Simulation summary

At the r2SCAN+rVV10 level, Y (single atom) / free-standing pristine 1L 1T-SnS₂ (remark: not checked against measurements; a lower path may be missing; a trap on the path costs more to leave) shows a barrier to pass through the sheet from where it lands of 2.19 eV.
At the HSE06 level, hexagonal ScRu₆P₄ (P6̄m2) (r2SCAN lattice parameters and atomic positions) shows a ballistic conductance per area (across the (0001) plane) of 0.603 ×10¹⁵ S/m², a ballistic conductance per area (across the (10-10) plane) of 0.215 ×10¹⁵ S/m², a ballistic conductance per area (across the (11-20) plane) of 0.217 ×10¹⁵ S/m² and a ballistic conductance per area (across the (10-11) plane) of 0.521 ×10¹⁵ S/m².
At the harmonic transition-state theory on rev-vdW-DF2 level, splitting of chemisorbed SiIN(CH₃)₂ into adsorbed SiN(CH₃)₂ and an iodine adatom on Si-terminated TaSi₂(101̄2) (remark: this method missed its lab check on barriers) shows a log10 of the forward rate constant in s⁻¹ (200 °C) of 7.9, a log10 of the forward rate constant in s⁻¹ (300 °C) of 8.9 and a log10 of the forward rate constant in s⁻¹ (400 °C) of 9.5.
According to DD-r2SCAN, Au on Ge's site in diamond-cubic Ge (Fd-3m) (net spin 0 μB at charge +1 and 1 μB at charge 0) (remark: the spin is unsure; depends on the cell's size; such values missed their lab check) has an emission width at 0 K (hole capture at charge 0) of 0.03 eV.
According to transition-state theory on rev-vdW-DF2//r2SCAN+rVV10, MoOCl4 adsorbed on a full inhibitor layer of acetylacetone (enol) (bound by Hacac → C5H7O2* + ½ H2; 3.4 per nm²), less one molecule per cell, on bare TiN(100) (1.78 nm² cell) (remark: not checked against measurements; its electronic state is in doubt; with estimated vibrations) has a Arrhenius activation energy of molecular desorption (400 °C) of 2.38 eV, a log10 of the rate constant of molecular desorption in s⁻¹ (250 °C) of -4.0, a log10 of the rate constant of molecular desorption in s⁻¹ (400 °C) of 1.1 and a log10 of the rate constant of molecular desorption in s⁻¹ (550 °C) of 4.3.
According to r²SCAN, decohesion at a (111) layer of rhodium atoms substituting for aluminum in cubic Al (Fm3̄m) (3.63 Rh atoms/nm² (1 per 4 primitive in-plane cells), charge-neutral supercell, cleavage plane between atomic layers 2.30 Å apart, Rh in the crystal prior to cleavage) has a Bader charge of Rh of -2.46 e, a shortest Rh-Al distance of 2.731 Å and an expansion normal to the sheet of -0.15 Å.
According to HSE06, Ta incorporated on the Al sublattice (Ta(Al)) in monoclinic ScAl₇N₈ (Cm) (atomically ordered alloy, substitution at the 2a Wyckoff site, 4 neighbouring N atoms, average site–N distance 1.91 Å) has a distance from the Ta atom to its nearest neighbour, N (charge -1) of 1.95 Å, a displacement of the Ta atom from the lattice site (charge -1) of 0.22 Å, a distance from the Ta atom to its nearest neighbour, N (charge -2) of 1.93 Å and a displacement of the Ta atom from the lattice site (charge -2) of 0.38 Å.
At the r2SCAN (VASP) level, Ca_Ga at the (111) intrinsic stacking fault in cubic GaAs (F4̄3m) (net charge -1, measured from its energy in the bulk on whichever side of the polar fault is lower in energy) (remark: not checked against measurements; uncertain by about 0.005 eV from the potential step across the fault) shows a site energy (0.4 Å from the fault's middle towards the cation face, in hexagonal stacking) of -0.183 eV, a site energy (2.9 Å from the fault's middle towards the anion face, in hexagonal stacking) of -0.064 eV, a site energy (3.7 Å from the fault's middle towards the cation face, in cubic stacking) of -0.111 eV and a site energy (10.2 Å from the fault's middle towards the cation face, in cubic stacking) of 0.000 eV.
At the DD-RSH-CAM level, an Au interstitial (Auᵢ) in baddeleyite-type HfO₂ (remark: a lower state may be missing; spin-orbit coupling matters here, and is left out; the carriers may be the host's own; less sure for a partly filled d or f shell; a charge may not be stable; this method missed its lab check) shows a transition level above valence band (+3/+2) of 2.72 eV, a transition level below conduction band (+3/+2) of 4.06 eV, a transition level above valence band (+2/+1) of 2.80 eV and a transition level below conduction band (+2/+1) of 3.98 eV.
According to TASK on r2SCAN geometries, Sn-doped InGaZnO₄ (R3m, 11.1% of Ga sites substituted, 1.4×10²¹ cm⁻³) (crystalline, separate Ga and Zn layers, periodic dopants (q = 0), undoped r2SCAN cell, w/o SOC) (remark: not checked against measurements) has a Fermi level above the conduction band edge (undoped host with as many electrons in rigid bands) of 1.249 eV and a density of states at the Fermi level (undoped host with as many electrons in rigid bands) of 2.1e+21 per eV per cm³.
According to rev-vdW-DF2, an ordered monolayer of the thiol C12H10S (R-SH → RS* + ½ H2, R = biphenyl-4-yl) on bare Ag(111) (4.63 molecules per nm², 2 per cell) (remark: this kind of calculation missed its lab check; without the metal adatoms that real thiolates bind) has a monolayer thickness (from the uncoated surface's top atom to the molecules', not counting H) of 9.9 Å.
According to r²SCAN, an O atom (bonded to 1 In and 2 Ga at 1.87 to 2.29 Å) in amorphous form of InGaZnO₄ (pristine, quenched model 4) (remark: such values missed their lab check; a learned potential made the glass) has a quadrupole coupling C_Q of ¹⁷O of 4.82 MHz and a field-gradient asymmetry η of 0.12.